Calculated properties

DFT-r2SCAN predicts that a C3 Cr4 N1(113) slab (Fmm2) (non-spin-polarized) has a surface energy of 3.86 J/m².
DFT-r2SCAN predicts that intermetallic Cu3Sn (P63/mmc) has a spin polarisation of the current, negative for the minority spin of 0.00 %, a lowest plasma frequency of any direction of 7.05 eV, a highest plasma frequency of any direction of 7.19 eV, a resistivity times mean free path of 10.5 10⁻¹⁶ Ω m², a resistivity times mean free path, along the best axis of 9.9 10⁻¹⁶ Ω m² and a resistivity times mean free path, along the worst axis of 10.8 10⁻¹⁶ Ω m².
DFT-r2SCAN predicts that As2 Ca1 Si1 (Pna21) has a static permittivity of 14.4.
DFT-r2SCAN predicts that Ti2GaN (P63/mmc) has a root-mean-square Fermi velocity of 4.21 10⁵ m/s, a plasma frequency along a of 3.84 eV, a plasma frequency along b of 3.84 eV, a plasma frequency along c of 3.77 eV and a ratio of the highest to the lowest plasma frequency of 1.02.
r2SCAN+U gives BiGaO3 (R3c) a shear modulus of 39 GPa and a Young's modulus of 105 GPa.
r2SCAN+U gives barium nickel oxide (BaNiO3) (Pnma) (temperature: 300) a lattice thermal conductivity along c at 300 K by the Boltzmann equation in r2SCAN+U of 3.09 W/(m K).
DFT-r2SCAN gives intermetallic HoScPd (Pnma) a bulk modulus of 78 GPa.
DFT-PBEsol predicts that Cu3 Se2 Te1 (Imm2) has a density of 6.62 g/cm³, an energy above competing phases of 37 meV/atom and a states at Fermi level of 0.50 per eV per atom.